Calculated properties

BaGe7P12 (R-3) was studied in r2SCAN shifted to the HSE06 gap, where its refractive index n (λ → ∞) equals 3.35, its optical permittivity ε_opt equals 11.3, its optical constant n at 589 nm equals 4.07, its birefringence in the long-wavelength limit equals 0.181, its 589 nm birefringence equals 0.412 and its direct absorption onset at α = 1 μm⁻¹ equals 1.76 eV.
Within DFT (r2SCAN), Nb2MoGe6 (C222) (remark: metallic, and in good metals electrons carry most of the heat) is found to have a B/G of 1.35, a P-wave velocity VP of 6.19 km/s, a transverse speed of sound of 3.78 km/s, an average sound speed v_avg of 4.17 km/s, a Debye temperature of 495 K and a minimum phonon thermal conductivity of 1.2 W m⁻¹ K⁻¹.
RhPd2Ag (P4/mmm) was studied in DFT (r2SCAN), where its volume per atom equals 15.3 Å³/atom.
Ba2Mg12In5 (#166) was studied in DFT (r2SCAN), where its free-carrier plasma frequency equals 3.41 eV, its r.m.s. Fermi speed equals 6.04 ×10⁵ m/s, its ρ·λ equals 27.3 ×10⁻¹⁶ Ω m², its ωp,min equals 3.09 eV, its largest principal plasma frequency equals 3.56 eV and its ρ × λ (best axis) equals 25.1 ×10⁻¹⁶ Ω m².
VPd2Au2 (#139) was studied in DFT (r2SCAN), where its C_abs/V of a small sphere in water (400–700 nm) equals 16 μm²/μm³ and its C_abs/V of a small sphere in water (700–1350 nm) equals 4.2 μm²/μm³.
ScZr6N8 (#225) was studied in DFT (r2SCAN), where its electronic DOS at the Fermi energy equals 0.16 per eV per atom.
Within DFT (r2SCAN), Zr8Ni21 (P-1) is found to have an electronic DOS at the Fermi energy of 0.67 per eV per atom.
Within DFT (r2SCAN), BaNpTaO6 (#163) is found to have an electron mass m* in the basal (ab) plane of 3.9 m_e.
C2H12F6N2Si (#58) was studied in r2SCAN+rVV10, where its B/G equals 3.67, its P-wave velocity VP equals 3.73 km/s, its transverse speed of sound equals 1.67 km/s, its average sound speed v_avg equals 1.88 km/s, its Debye temperature equals 273 K and its minimum phonon thermal conductivity equals 0.94 W m⁻¹ K⁻¹.
GdPtP (#187) was studied in DFT (r2SCAN), where its Gd 5d partial density of states at the Fermi level per eV per Gd atom equals 0.40, its Gd 4f partial density of states at the Fermi level per eV per Gd atom equals 0.024, its Pt 5d partial density of states at the Fermi level per eV per Pt atom equals 0.14 and its P 3p partial density of states at the Fermi level per eV per P atom equals 0.16.
Within r2SCAN+rVV10, Sb2As (#12) is found to have an imaginary part of the interband dielectric function at 0.5 eV of 72, an imaginary part of the interband dielectric function at 0.75 eV of 63, an imaginary part of the interband dielectric function at 1 eV of 61, an imaginary part of the interband dielectric function at 1.25 eV of 46, an imaginary part of the interband dielectric function at 1.5 eV of 35 and an imaginary part of the interband dielectric function at 2 eV of 19.
Within r2SCAN shifted to the HSE06 gap, NaSrAmWO6 (#8) is found to have a direct absorption onset at α = 1 μm⁻¹ of 3.17 eV, a calculated absorption onset relative to the band gap of 0.12 eV, a direct absorption onset at α = 10 μm⁻¹ of 3.22 eV, a 589 nm absorption coefficient due to k-conserving transitions of 0.00 per μm and a theoretical maximum power conversion efficiency of a 0.5 μm thick solar cell from direct absorption of 2.3 %.
CaYPtCu (F-43m) was studied in DFT (r2SCAN), where its free-carrier plasma frequency equals 5.70 eV, its r.m.s. Fermi speed equals 6.56 ×10⁵ m/s and its ρ·λ equals 10.3 ×10⁻¹⁶ Ω m².
Fe4Ni5Pd2 (#12) was studied in DFT (r2SCAN), where its volume per atom equals 12.0 Å³/atom.
AuP (#74) was studied in DFT (r2SCAN), where its principal component of the electric field gradient at the phosphorus site equals -7.37 ×10²¹ V/m² and its (Vxx − Vyy)/Vzz at the P site equals 0.50.
PdAl3 (P21/m) was studied in DFT (r2SCAN), where its Re εr at 633 nm wavelength equals -7.9 and its imaginary dielectric function ε2(633 nm) equals 29.